rhombohedral Bi2Te3 (R-3m), Hf on Bi's site
functional: HSE06
remark: a further charge may be stable; this method missed its lab check
most positive stable charge state: 1 e
q_min (lowest stable charge state): 0.00 e

NH2/NH-terminated β-Si3N4(0001) (6.0 and 6.0 nm⁻², respectively), reaction N-H* + SiMe4 → N-SiMe3* + CH4 (first ligand exchange), simulation box cross-sectional area: 1.50 nm2
functional: r2SCAN+rVV10
remark: not checked against measurements
energy change on reactant adsorption (adsorbed minus separated): -0.43 eV
ΔE_rxn (separated reactants → separated products): -0.97 eV
E(adsorbed products before desorption) − E(separated reactants): -1.11 eV
E_des of the gas-phase product: 0.14 eV

rutile SnO2 (P42/mnm), Cr on Sn's site, charge +2, spin 1, about C2v symmetry, nucleus: Sn with 6 O at 2.05 to 2.16 Å, 3.73 Å from the atom with the most spin, mean of 4 alike
functional: PBEsol on HSE06 geometries
Voronoi spin population of the atom: 0.002 electrons

diamond cubic Si, Bi_Si-Pt_Si pair, charge 0, spin 1/2, about Cs symmetry, nucleus: Pt with 3 Si at 2.31 to 2.33 Å and 1 Bi at 2.65 Å, part of the defect and with the most spin
functional: HSE06
remark: transition-metal guests' couplings missed their lab check; the ground state is unsure; much of the isotropic part may be the PAW potential's error; the orbital term is left out, and may be large
¹⁹⁵Pt principal hyperfine coupling constant (smallest in magnitude): 1775 MHz
platinum-195 hyperfine interaction principal value of second-largest magnitude: 1863 MHz
platinum-195 hyperfine interaction principal value of largest magnitude: 2238 MHz
core-polarization contribution to the isotropic ¹⁹⁵Pt hyperfine coupling: -264 MHz

non-crystalline In–Ga–Zn oxide with [In]:[Ga]:[Zn] = 2:1:3, O atom (neighbours Ga at 1.87 Å (which has 4 O), Ga at 1.92 Å (4 O), Zn at 2.00 Å (4 O); 1.8 Å from the defect) at an O vacancy (charge +2; the missing O was bonded to 1 In, 1 Ga and 2 Zn; nearest metals Zn at 2.2 Å, Ga at 2.3 Å, Zn at 2.4 Å, In at 2.6 Å and Zn at 3.4 Å)
functional: r2SCAN with a full core hole
remark: such values missed their lab check; a learned potential made the glass
defect-induced shift of the same atom's O K-edge onset: -0.12 eV
change in oxygen K-edge X-ray absorption centroid energy from that of the same atom without the defect: -0.44 eV

BP (F-43m) with Ge on 1.56% of the P sites (6.7×10²⁰ cm⁻³), periodic array of neutral dopants, at the undoped r2SCAN lattice, no spin-orbit coupling
functional: r2SCAN
remark: not checked against measurements
εv − εF: 0.215 eV
depth of EF below the CB edge: 1.533 eV

elementary step HCHO* → HCO* + H* on the Ir(111) surface precovered by 2.5 Me-amd nm⁻², 1.61 nm² cell, Me-amd: N,N'-dimethylacetamidinate
functional: harmonic transition-state theory on r2SCAN+rVV10//rev-vdW-DF2
remark: the same calculation in rev-vdW-DF2 missed its lab check on clean surfaces' barriers; any barrier to entering the layer is left out
log10(sr) at 300 °C, with sr the reactive sticking coefficient without blocking by the layer: 0.0

a shorted capacitor of polar (Pca21) ZrO2 (001) between Mo(110) electrodes, 8 cation planes thick, bcc Mo strained to fit the film, abrupt single-domain model, polarization counted from cubic fluorite, with 1/2 O added for each outermost cation at its top interface, polarized toward the top interface
functional: PBEsol with a finer k-mesh on r2SCAN+rVV10 geometries
remark: the same calculation in HSE06 missed its lab check
EC − EF at the interface that the polarisation points away from: 1.19 eV
electron injection barrier at the electrode to which the polarization points: 1.17 eV
hole SBH at the interface on the tail side of the polarization vector: 2.66 eV
p-type SBH (polarization into the interface): 2.67 eV